Computed values

Calculations on Pb6SeSTe4 (space group C2/m) with optB88-vdW (remark: doubtful) yield a hole effective mass (harmonic mean over directions) of 0.127 m₀.
Calculations on Mg2Si2P3Bi (space group C2) with PET-OMat-S (machine-learned potential) yield an arithmetic mean of the Voigt and Reuss shear moduli of 25.76 GPa, a Hill Young's modulus EH of 67.23 GPa, a Hill-averaged Poisson ratio of 0.305, a longitudinal sound velocity vl (polycrystalline) of 5.076 km/s, a polycrystalline shear wave velocity of 2.689 km/s and a Debye temperature (elastic) of 311.5 K.